Calculations on the gas-phase dissociation RhCl(OH)⁻ → Rh(OH)⁻ + Cl with ωB97M-V//ωB97X-D3(BJ) (remark: not checked against measurements; a ground state's spin is unsure; spin-contaminated) yield a D(0 K) of 5.12 eV. Calculations on CH3Cl adsorbed on Si-terminated HfSi(210) (axes b < c < a) with optB88-vdW//rev-vdW-DF2 (remark: the same calculation in rev-vdW-DF2 missed its lab check on binding energies) yield a ΔG_ads (harmonic approximation, 200 °C, 10 Pa) of 0.28 eV, a ΔG_ads (harmonic approximation, 300 °C, 10 Pa) of 0.50 eV and a ΔG_ads (harmonic approximation, 400 °C, 10 Pa) of 0.71 eV. Calculations on cyclo[C(CH₂)CHCHCHCH]_ad + O_ad → cyclo[C(CH)CHCHCHCH]_ad + OH_ad on the (211) surface of Rh with harmonic transition-state theory on RPBE//rev-vdW-DF2 yield a base-10 logarithm of the per-site forward rate constant in s⁻¹ at 200 °C and unit coverages of -0.3, a base-10 logarithm of the per-site forward rate constant in s⁻¹ at 300 °C and unit coverages of 2.0, a base-10 logarithm of the per-site forward rate constant in s⁻¹ at 400 °C and unit coverages of 3.6 and a base-10 logarithm of the per-site reverse rate constant in s⁻¹ at 300 °C and unit coverages of 4.5. Calculations on NH3 adsorbed on Mo(110) precovered with 2.9 (CH3)3CN per nm² (1.75 nm² cell) with RPBE//rev-vdW-DF2 (remark: the same calculation in rev-vdW-DF2 missed its lab check on clean surfaces; the clean surface's cell may differ in width) yield a shift in adsorption energy vs. the clean surface (positive if weaker) of 0.55 eV. With r2SCAN+rVV10, we obtain for a 4-atom platinum cluster on oxygen-covered Ru(0001) (1/4 monolayer, hcp hollows, 2×2) (most stable three-dimensional or standing geometry) (remark: the slab's magnetism may be an artefact) a min. d(Pt–Pt), intracluster of 2.57 Å, a min. distance to a surface ruthenium atom of 2.58 Å, a net Bader charge of the cluster of -0.54 e, a total Hirshfeld spin moment of the cluster of 0.0 Bohr magnetons and a cluster–support adhesion energy, E_adh (gas-phase cluster fixed in the adsorbed geometry as reference, positive for binding) of 9.50 eV. Calculations on the reaction Ir(CH2CHCHCH2)Cp(g) + 9 NH3(g) → Ir(s) + 9 HCN(g) + 29/2 H2(g) with RPBE//rev-vdW-DF2 (remark: this method missed its lab check, putting depositions too far uphill) yield a reaction energy without zero-point or thermal corrections of 16.59 eV, a reaction Gibbs energy at 200 °C with all gaseous species at partial pressures of 1 bar of 4.64 eV, a reaction Gibbs energy at 300 °C with all gaseous species at partial pressures of 1 bar of 2.84 eV and a reaction Gibbs energy at 400 °C with all gaseous species at partial pressures of 1 bar of 0.99 eV. With DFT (PBEsol), we obtain for the anatase polymorph of TiO₂ with 1 Mg and 2 Ta incorporated substitutionally at Ti sites for every 16 formula units (most stable of the configurations tested, unstressed P-4m2 structure) (remark: not checked against measurements) an ω_min of the optical phonons at Γ (48-atom cell, nonanalytic term excluded) of 62 1/cm and a highest optical phonon frequency at q = 0 (48-atom cell, no non-analytical correction) of 852 1/cm. Calculations on Ta on the Al site at the 180° domain boundary on the (11-20) plane in wurtzite AlN (armchair domain wall, defect charge +2, wall area per defect 107 Å², moving as a flat plane) with r2SCAN+rVV10 (remark: not checked against measurements) yield an intrinsic domain-wall motion barrier (no defect) for the same wall area of 2.042 eV. Calculations on HfO₂ in the polar orthorhombic Pca2_1 phase ((111)-oriented film, -1% biaxial strain) with DFT (PBEsol) (remark: not checked against measurements) yield an εr^S (static, mean) of 21.6, an out-of-plane static relative permittivity of the film, strain-clamped of 22.4, an average high-frequency dielectric constant ε∞ of 5.14, a κ along the long axis a (static, fixed strain) of 19.3, a low-frequency dielectric constant along [010], clamped cell of 23.8 and an εc at fixed strain (static, polar axis) of 21.6. With hybrid DFT (HSE06), we obtain for a threefold-coordinated Ga with a dangling bond, bonded to two As and one O, near the interface of Al₂O₃ on the Ga-terminated GaAs(001) surface (in GaAs, 0.5 Å from the lower cation-terminated GaAs(001)/Al₂O₃ interface (no. 2)) (remark: one site in one model; this method failed its lab check on Si and SiC) a thermodynamic charge-state transition energy (+1/0) from the valence band top of GaAs of 0.86 eV, an Ec − E(+1/0), GaAs of 0.38 eV, a trap energy ET − EV for the +1/0 transition, with respect to the a-Al₂O₃ valence band of 3.63 eV, a CTL (+1/0) depth below the a-Al₂O₃ CBM of 1.81 eV, a thermodynamic charge-state transition energy (0/-1) from the valence band top of GaAs of 1.05 eV and an Ec − E(0/-1), GaAs of 0.20 eV. With DFT (r2SCAN), we obtain for an In atom (bonded to 5 O at 2.08 to 2.31 Å) in non-crystalline In-Zn oxide of metal composition In:Zn = 1:3 (defect-free, melt-quenched sample 3) (remark: such values missed their lab check, which had only other elements; a learned potential made the glass) a ¹¹⁵In quadrupolar coupling constant C_Q of 259 MHz and an asymmetry parameter η of the electric field gradient tensor of 0.75. With DFT (r2SCAN), we obtain for an extra Ca atom in amorphous InGaZnO4 (Fermi level at mid-gap) (remark: not checked against measurements; a learned potential made the glass) a most stable charge state of 2 e. Calculations on the tetragonal polymorph of Hf₀.₂₅Zr₀.₇₅O₂ (P42/nmc) with cerium replacing 3.12% of the host cations (cell and ions relaxed to zero stress, single Zr₂₄Hf₇CeO₆₄ SQS cell) with DFT (PBEsol) (remark: the same calculation in r2SCAN+rVV10 missed its lab check) yield an E − E_Pca2_1 of 30.1 meV per formula unit. With rev-vdW-DF2, we obtain for the Pt_Si defect in the topmost plane of the Si-terminated (10-12) surface of TaSi₂ (remark: this method missed its lab check on pure metals) a reaction energy ΔE for host + Pt(s) → Pt-substituted host + Si(s) of 0.79 eV and a segregation energy relative to the equivalent site 4.2 Å below the surface (negative if this site is favored) of -0.12 eV. With ωB97M-V//ωB97X-D3(BJ), we obtain for the gas-phase dissociative ionization e⁻ + AlMe2(O2CH) → AlMe2⁺ + O2CH + 2 e⁻ (remark: not checked against measurements) a thermodynamic energy threshold E_thr at 0 K of 12.14 eV. With rev-vdW-DF2//r2SCAN+rVV10, we obtain for the reaction La(CH3COO)2* + F* + CH3COOH(g) → La(CH3COO)3* + HF(g) at a top La atom (originally bonded to 9 F) on LaF₃(0001) (1.33 nm² slab cell) (remark: not checked against measurements) a reaction energy of the ligand's uptake of -0.11 eV.